Simulation summary

Within HSE06, C on O's site next to Ge on Al's site in alpha-Al2O3 [R-3c] (charge +1, spin 1, about C1 symmetry, nucleus: O with 4 Al at 1.86 to 2.00 Å, 2.65 Å from the atom with the most spin) is found to have a local p-channel spin population (PAW-sphere projection) of 0.043 electrons. A pair made of Mg at the Hf position and an O vacancy in HfZrO4 (HZO) [Pc, No. 7] (polar orthorhombic phase, Hf and Zr in alternate (001) planes, charge +1, spin 1/2, on the O site with 2 Hf and 1 Zr at a mean 2.11 Å, about C1 symmetry, nucleus: O with 1 Mg at 2.06 Å, 2 Zr at 2.10 to 2.23 Å and 1 Hf at 2.21 Å, 2.84 Å from the atom with the most spin) was studied in HSE06 (remark: this charge is never the stable one), where its local p-channel spin population (PAW-sphere projection) equals 0.018 electrons. A pair made of Ti at the Al position and H at an interstitial site in wurtzite aluminum nitride [P63mc, No. 186] (charge +1, spin 1/2, about Cs symmetry, nucleus: N with 3 Al at 1.88 to 1.89 Å and 1 Ti at 2.07 Å, 2.07 Å from the atom with the most spin) was studied in HSE06 (remark: this charge is never the stable one), where its local p-channel spin population (PAW-sphere projection) equals 0.004 electrons. A pair made of Si at the B position and a N vacancy in h-boron nitride [P63/mmc, No. 194] (at the measured lattice, charge -1, spin 1/2, about C2 symmetry, nucleus: N with 2 B at 1.42 to 1.43 Å and 1 Si at 1.86 Å, 1.86 Å from the atom with the most spin, mean of 2 alike) was studied in HSE06, where its local p-channel spin population (PAW-sphere projection) equals 0.009 electrons. Within HSE06, Ir at the Si position in beta-silicon nitride (charge -1, spin 1, about Cs symmetry, nucleus: N with 2 Si at 1.66 to 1.67 Å and 1 Ir at 1.94 Å, 1.94 Å from the atom with the most spin) (remark: the ground state is unsure) is found to have a local p-channel spin population (PAW-sphere projection) of 0.110 electrons. Within HSE06, Mg on Hf's site next to Ta on Hf's site in monoclinic HfO2 [P21/c] (charge 0, spin 1/2, about C1 symmetry, nucleus: O with 2 Hf at 1.99 to 2.06 Å and 1 Mg at 2.01 Å, 2.77 Å from the atom with the most spin) (remark: this charge is never the stable one) is found to have a local p-channel spin population (PAW-sphere projection) of 0.020 electrons. Within HSE06, a pair made of Sc at the Mg position and Sc at the Mg position in periclase (magnesium oxide) (charge 0, spin 1, about D2h symmetry, nucleus: O with 4 Mg at 2.00 to 2.15 Å and 2 Sc at 2.17 Å, 2.17 Å from the atom with the most spin, mean of 2 alike) is found to have a local p-channel spin population (PAW-sphere projection) of 0.011 electrons. Within HSE06, a pair made of Cu at the Zn position and Sn at the Zn position in wurtzite zinc oxide (charge +2, spin 1/2, about C1 symmetry, nucleus: O with 1 Cu at 1.91 Å and 3 Zn at 1.97 to 2.00 Å, 1.91 Å from the atom with the most spin) is found to have a local p-channel spin population (PAW-sphere projection) of 0.075 electrons. Sc at the Zr position in monoclinic zirconia (charge +1, spin 1, about C1 symmetry, nucleus: O with 1 Sc at 2.19 Å and 2 Zr at 2.19 to 2.30 Å, 2.73 Å from the atom with the most spin) was studied in HSE06 (remark: a lower, rearranged state exists), where its local p-channel spin population (PAW-sphere projection) equals 0.671 electrons. A pair made of a Si-on-Hf antisite and a Si-on-Hf antisite in zircon-type hafnium silicate (charge -1, spin 1/2, about C1 symmetry, nucleus: O with 2 Si at 1.66 to 1.68 Å and 1 Hf at 2.51 Å, 2.9 Å from the atom with the most spin) was studied in HSE06 (remark: this charge is never the stable one), where its local p-channel spin population (PAW-sphere projection) equals 0.022 electrons. Within HSE06, Be on Ga's site next to Be on Ga's site in beta-Ga2O3 [C2/m] (charge -1, spin 1/2, on the Ga site with 4 O at a mean 1.84 Å and the Ga site with 4 O at a mean 1.84 Å, about Cs symmetry, nucleus: Be with 4 O at 1.64 to 1.81 Å, part of the defect, 1.81 Å from the atom with the most spin, mean of 2 alike) is found to have a local p-channel spin population (PAW-sphere projection) of -0.007 electrons. Within HSE06, Al on Ti's site next to N on O's site in anatase TiO2 [I41/amd] (charge +1, spin 1/2, about Cs symmetry, nucleus: Ti with 5 O at 1.87 to 2.02 Å and 1 N at 1.95 Å, 1.95 Å from the atom with the most spin) is found to have a local p-channel spin population (PAW-sphere projection) of -0.002 electrons and an integrated d spin density inside the atomic PAW sphere of 0.002 electrons. A pair made of As at the Ge position and a Ge vacancy in rutile germanium dioxide [P42/mnm, No. 136] (charge -2, spin 1/2, about C1 symmetry, nucleus: O with 2 Ge at 1.91 to 1.92 Å, with the most spin) was studied in HSE06, where its local p-channel spin population (PAW-sphere projection) equals 0.717 electrons. A pair made of F at the O position and an O vacancy in cubic yttrium oxide [Ia-3, No. 206] (charge 0, spin 1/2, about C1 symmetry, nucleus: O with 4 Y at 2.22 to 2.32 Å, 4.41 Å from the atom with the most spin) was studied in HSE06, where its local p-channel spin population (PAW-sphere projection) equals 0.008 electrons. Within HSE06, Ag at the Ti position in tetragonal strontium titanate [I4/mcm, No. 140] (charge -2, spin 1/2, about Ci symmetry, nucleus: O with 1 Ti at 1.80 Å, 1 Ag at 2.15 Å and 3 Sr at 2.53 to 2.98 Å, 2.15 Å from the atom with the most spin, mean of 2 alike) (remark: some of the distortion may be the host's own) is found to have a local p-channel spin population (PAW-sphere projection) of 0.057 electrons. A pair made of C at the O position and Cu at an interstitial site in α-quartz silica (charge +2, spin 1/2, about C1 symmetry, nucleus: O with 2 Si at 1.68 to 1.69 Å and 1 Cu at 1.86 Å, 2.54 Å from the atom with the most spin) was studied in HSE06 (remark: may be spin-contaminated), where its local p-channel spin population (PAW-sphere projection) equals -0.020 electrons.